DFT results

According to r²SCAN, Ni2ZnIn2 in P-3m1 has a computed band-gap energy of 0.00 eV. According to r²SCAN, copper magnesium indium sulfide (Cu2MgIn2S5) in Cm, No. 8 has a VB1–VB2 splitting of 0.17 eV. According to r²SCAN, intermetallic NbV2Rh in P4_2/mmc, No. 131 has a dNN(V–V) of 2.39 Å, a dNN(Nb–Nb) of 2.48 Å and a closest V–Rh contact distance of 2.71 Å. At the r²SCAN+rVV10 level, SnBi2Te in P4/nmm shows a per-atom electron population of the occupied Sn(5s) states of 1.9, a barycentre of the filled part of the Sn 5s band referenced to the Fermi energy of -6.46 eV, a per-atom electron population of the occupied Sn(5p) states of 2.0, a per-atom electron population of the occupied Bi(6s) states of 1.9, a barycentre of the filled part of the Bi 6s band referenced to the Fermi energy of -10.87 eV and a per-atom electron population of the occupied Bi(6p) states of 3.1. At the HSE06 level, FeGdO6Po in P-31c, No. 163 shows a computed direct gap Eg^dir of 2.79 eV. At the HSE06 level, sodium holmium thulium sulfide (Na2HoTmS4) in P2/m, No. 10 (remark: 4f levels left out) shows a computed band-gap energy of 3.24 eV. At the r²SCAN level, Y8CAs3Se4 in R-3m shows an Y 4d projected DOS at the Fermi level (states/eV per Y atom) of 0.53, a C 2p projected DOS at the Fermi level (states/eV per C atom) of 0.072, an As 4s projected DOS at the Fermi level (states/eV per As atom) of 0.004, an As 4p projected DOS at the Fermi level (states/eV per As atom) of 0.087 and a Se 4p projected DOS at the Fermi level (states/eV per Se atom) of 0.073. According to r²SCAN, intermetallic Mg2Cu4Al3 in Cmce, No. 64 has a hyperbolic bandwidth of 0.00 eV and a mean imaginary part of the interband dielectric function from 800 to 2500 nm of 47. According to r²SCAN, strontium cobalt nitride (Sr3Co3N5) in P-1, No. 2 has a bulk modulus B of 107 GPa. According to r²SCAN, the 119Sn Mössbauer spectrum of intermetallic Sc3Ru4Sn in R-3m, No. 166 has an isomer shift at Sn nuclei (CaSnO3 or SnO2 standard) of 1.31 mm/s, a quadrupolar splitting for Sn of 0.17 mm/s, a Vzz at the Sn nucleus of -2.01 ×10²¹ V/m² and a ηQ(Sn) of 0.00. According to r²SCAN, the 99Ru Mössbauer spectrum of ruthenium zinc silicide (Ru2ZnSi) in Fm-3m, No. 225 has a Ru Mössbauer shift δ (w.r.t. Ru metal) of -0.49 mm/s and a Mössbauer quadrupole coupling of ruthenium of 0.00 mm/s. At the r²SCAN level, intermetallic Zr3Au2Al4 in C2/m, No. 12 shows a per-atom electron population of the occupied Zr(4d) states of 3.2, a barycentre of the filled part of the Zr 4d band referenced to the Fermi energy of -2.04 eV, a per-atom electron population of the occupied Au(5d) states of 9.5, a barycentre of the filled part of the Au 5d band referenced to the Fermi energy of -5.57 eV, a per-atom electron population of the occupied Al(3p) states of 2.4 and a barycentre of the filled part of the Al 3p band referenced to the Fermi energy of -3.10 eV. According to r²SCAN, samarium cobalt silicide (SmCo2Si2) in I4/mmm, No. 139 has an ε″ (interband, 0.5 eV) of 49, an ε″ (interband, 0.75 eV) of 40, an ε″ (interband, 1 eV) of 26, an ε″ (interband, 1.25 eV) of 18, an ε″ (interband, 1.5 eV) of 16 and an ε″ (interband, 2 eV) of 12. According to r²SCAN, Mn2Al5 in P63/mmc has a Mn 3d projected DOS at the Fermi level (states/eV per Mn atom) of 0.48 and an Al 3p projected DOS at the Fermi level (states/eV per Al atom) of 0.15. According to r²SCAN, intermetallic BaMg10Zn2 in Fmmm, No. 69 has a hyperbolic bandwidth of 0.00 eV and a mean imaginary part of the interband dielectric function from 800 to 2500 nm of 65. According to r²SCAN+rVV10, Mo3S4Te4W in P-6m2, No. 187 has a W 5d projected DOS at the Fermi level (states/eV per W atom) of 0.035, a Mo 4d projected DOS at the Fermi level (states/eV per Mo atom) of 0.10, a Te 5s projected DOS at the Fermi level (states/eV per Te atom) of 0.00, a Te 5p projected DOS at the Fermi level (states/eV per Te atom) of 0.19 and a S 3p projected DOS at the Fermi level (states/eV per S atom) of 0.005. According to r²SCAN+rVV10, the 119Sn Mössbauer spectrum of Ba2S5SnTe in Cmc2_1, No. 36 has an isomer shift at Sn nuclei (CaSnO3 or SnO2 standard) of 2.03 mm/s, a quadrupolar splitting for Sn of 0.72 mm/s, a Vzz at the Sn nucleus of -7.85 ×10²¹ V/m² and a ηQ(Sn) of 0.83. At the HSE06 level, yttrium silver hafnium sulfide (YAgHfS4) in Imma, No. 74 shows a computed band-gap energy of 1.66 eV. According to r²SCAN shifted to the HSE06 gap, strontium palladium oxide (SrPd4O8) in R-3m, No. 166 has a computed optical absorption onset relative to Eg of 0.08 eV, a photon energy at which the direct absorption coefficient reaches 10 μm⁻¹ of 2.67 eV, a direct-transition absorption coefficient α(589 nm) of 0.82 per μm and an ideal solar cell efficiency for a 0.5 μm thick absorber with direct absorption only of 25.9 %. At the r²SCAN+U level, chromium vanadium molybdenum oxide (Cr2VMoO6) in R3, No. 146 shows a spontaneous magnetization of 0.11 T. According to r²SCAN shifted to the HSE06 gap + SOC, InO11P3Pb2 in P2_1/c, No. 14 has a photon energy at which the direct absorption coefficient reaches 1 μm⁻¹ of 5.37 eV, a computed optical absorption onset relative to Eg of 0.01 eV, a photon energy at which the direct absorption coefficient reaches 10 μm⁻¹ of 5.55 eV, a direct-transition absorption coefficient α(589 nm) of 0.00 per μm and an ideal solar cell efficiency for a 0.5 μm thick absorber with direct absorption only of 0.0 %. At the r²SCAN level, Ta2C (tantalum hemicarbide) in Pbcn, No. 60 shows a Vzz at the Ta nucleus of -20.9 ×10²¹ V/m², a ηQ(Ta) of 0.57, a magnitude of CQ(Ta) of 1600 MHz, a frequency of the uppermost Ta NQR line of 331 MHz, a Vzz at the C nucleus of -0.37 ×10²¹ V/m² and a ηQ(C) of 0.17. At the r²SCAN+U level, Cr7O24P6 in P-1, No. 2 shows a pressure derivative of the band gap of -2.8 meV/GPa, a computed change in band gap per unit volumetric strain of 0.39 eV, a computed aV (lowest direct gap) of 0.33 eV, a logarithmic volume derivative of the magnetic moment of 0.14 and an inverse volume compressibility of 140 GPa. At the r²SCAN level, intermetallic Sc3MoMn8 in P1, No. 1 shows an average partial charge on scandium by Bader partitioning of 1.45 e, an average partial charge on molybdenum by Bader partitioning of -0.38 e and an average partial charge on manganese by Bader partitioning of -0.50 e. At the r²SCAN+rVV10 level, potassium thallium osmium bromide (KTl2OsBr8) in P2/m, No. 10 shows a DOS-weighted average of E − E_VBM over occupied Os 5d states of -3.73 eV, a per-atom electron population of the occupied Br(4p) states of 5.3 and a DOS-weighted average of E − E_VBM over occupied Br 4p states of -2.62 eV. At the r²SCAN level, intermetallic HfPd4In3 in I4/mmm, No. 139 shows an ε″ (interband, 3 eV) of 12 and an ε″ (interband, 5 eV) of 8.4. At the r²SCAN+rVV10 level, tantalum nickel sulfide (TaNiS3) in P2_1/m, No. 11 shows an enthalpy of formation of -0.86 eV per atom. At the r²SCAN+rVV10 level, C9H9BrO3 in P2_1, No. 4 shows a conduction-band effective mass of 4.90 mₑ. According to r²SCAN, intermetallic Mg6ZnGa in I4/mmm, No. 139 has an elastic constant C11 of 65.9 GPa, an elastic constant C12 of 22.8 GPa, an elastic constant C13 of 44.2 GPa, an elastic constant C33 of 53.9 GPa, an elastic constant C44 of 28.7 GPa and an elastic constant C66 of 28.7 GPa. At the r²SCAN+U level, ClCuLaNb2O7 in P4/mmm, No. 123 shows a mean local plus induced spin moment per Cu atom of 1 Bohr magnetons. At the r²SCAN level, Ca3Au4Zn2 in C2/m shows an ε″ (interband, 3 eV) of 6.2 and an ε″ (interband, 5 eV) of 5.3. At the r²SCAN+rVV10 level, C7H14AgF3O3S4Si in P2_1, No. 4 shows a per-atom electron population of the occupied Ag(4d) states of 9.9, a DOS-weighted average of E − E_VBM over occupied Ag 4d states of -2.56 eV, a per-atom electron population of the occupied H(1s) states of 0.6, a DOS-weighted average of E − E_VBM over occupied H 1s states of -5.38 eV, a per-atom electron population of the occupied Si(3p) states of 1.5 and a DOS-weighted average of E − E_VBM over occupied Si 3p states of -3.45 eV.